Computed values

compound; symmetry; case; functional; remark; ΔE_sub [eV]
Zr3CuAl3Si2; P31m; Pb-on-Al substitution, site fraction 1/9; GGA-PBEsol; -; 2.15
V4AlSe8; F-43m; Mo-on-vanadium substitution, site fraction 1/8; GGA-PBEsol; -; 0.28
IrSn; P-3m1; Ge substituting for Ir, 1 in 18; GGA-PBEsol; doubtful; 0.42
monocalcium aluminate; P21/m; H-on-O substitution (site 3 of 4), site fraction 1/16; LDA; doubtful: it includes the strain energy of another functional's geometry; 8.00